{"compound": "free-standing (100) slab of monoclinic (P21/c) HfO2 with 6 cation layers", "system": "double-sided HF adsorption, 1 per side per 27 Å² cell", "method": "r2SCAN+rVV10", "remark": "not checked against measurements", "mean QTAIM charge of the cations in cation plane 1 from the surface (top and bottom averaged) [e]": 2.64, "mean QTAIM charge of the cations in cation plane 2 from the surface (top and bottom averaged) [e]": 2.65, "mean QTAIM charge of the cations in cation plane 3 from the surface (top and bottom averaged) [e]": 2.65}
{"compound": "a free-standing (101) film of 8 cation layers cut from polar orthorhombic (Pca21) Hf0.5Zr0.5O2", "system": "polar axis c, Hf and Zr in alternate planes, with 5 H2O taken up on each face per 37 Å² cell", "method": "r2SCAN+rVV10", "remark": "not checked against measurements", "avg. cation Bader charge, cation layer no. 1 from positive polar face [e]": 2.69, "avg. cation Bader charge, cation layer no. 2 from positive polar face [e]": 2.67, "avg. cation Bader charge, cation layer no. 3 from positive polar face [e]": 2.67, "avg. cation Bader charge, cation layer no. 4 from positive polar face [e]": 2.67, "avg. cation Bader charge, cation layer no. 5 from positive polar face [e]": 2.68, "avg. cation Bader charge, cation layer no. 6 from positive polar face [e]": 2.67}
{"compound": "free-standing (-101) slab of monoclinic (P21/c) ZrO2 with 8 cation layers", "system": "per face and per 35 Å² cell: 2 O exchanged, each for 2 F", "method": "r2SCAN+rVV10", "remark": "not checked against measurements", "mean QTAIM charge of the cations in cation plane 1 from the surface (top and bottom averaged) [e]": 2.71, "mean QTAIM charge of the cations in cation plane 2 from the surface (top and bottom averaged) [e]": 2.70, "mean QTAIM charge of the cations in cation plane 3 from the surface (top and bottom averaged) [e]": 2.67, "mean QTAIM charge of the cations in cation plane 4 from the surface (top and bottom averaged) [e]": 2.68}